DFT results

Compound; Space group; Case; Method; Remark; Result
Sr2Ga; Pnma; -; r2SCAN+rVV10; -; "site magnetic moment (max.) 0.08 μB; saturation magnetic polarisation Js 0.00 T; abs(P(EF)) 0.00 %"
Sb3AsTe6; Cm; -; r2SCAN+D4; -; "theoretical offset of the lowest direct gap above the band gap Eg in a free-standing single layer 0.20 eV; IP of the freestanding monolayer 4.91 eV; vacuum potential step across an isolated monolayer 0.01 eV; theoretical Eg(monolayer) − Eg(bulk) 0.27 eV; isolated-layer net areal moment density m/A 0 μB per nm²"
CaTaN2; R-3m; compare: mixture; LDA against the same mixture relaxed again; -; LDA energy relative to the mixture of competing phases -81 meV per atom
PdIn7V8O32; P-1; -; HSE; the magnetic order is undecided; magnetic moment 0.02 μB/atom
Fe3GaAl2; P63/mmc; -; r²SCAN; -; "site magnetic moment (max.) 2.39 μB; saturation magnetic polarisation Js 0.00 T; abs(P(EF)) 0.00 %; FM stabilisation energy against the most favourable competing order -11 meV per magnetic atom"
ZrSI; Cmcm; -; r2SCAN+rVV10; -; ΔEf -1.53 eV/atom
uzonite (tetraarsenic pentasulfide); -; Cl in an interstitial position; the study of a defect (r2SCAN+rVV10, against HSE06's band edges); -; "ΔEf of the defect at midgap under optimal growth conditions for its formation 1.30 eV; midgap interstitial formation energy E_form relative to the elemental phase 0.10 eV"
Ta2WRu; Fm-3m; (111) surface plane; r²SCAN; -; specific surface energy 3.40 J/m^2
C14 ScOs2; -; -; r²SCAN; -; ΔEf -0.42 eV/atom
Zn8Ta15WN32; Cm; -; r²SCAN; -; ΔEf -0.96 eV/atom
BaPd3Au2; P6/mmm; -; r²SCAN; +1.26 eV and +0.90 eV on other faces; E_ads(H) − E_ads(S) (r2SCAN) 0.90 eV
RbNa2NbO4; P21/m; -; HSE; -; theoretical direct band gap 5.45 eV
Al2GeS; I-42d; (110) surface plane, slab: large; the study of adsorption in HSE06+D4 (starting from r2SCAN+rVV10's structures); -; "E_ads of OH (HSE06+D4) -1.26 eV; E_ads of H2O (HSE06+D4) -1.41 eV; E_ads(OH) − E_ads(H2O) (HSE06+D4) 0.15 eV"
UIrGa5; P4/mmm; -; r²SCAN; -; "theoretical density 10.23 g/cm3; E_compound − E_competing phases -65 meV per atom; E_coh 4.36 eV/atom; DOS at EF 0.18 per eV per atom"
Ag3AsS4; Pmn21; -; r²SCAN; -; electronic dielectric permittivity εel (r2SCAN meta-GGA) 7.45
Rb3NaW2O8; P-3m1; -; HSE; -; theoretical direct band gap 6.53 eV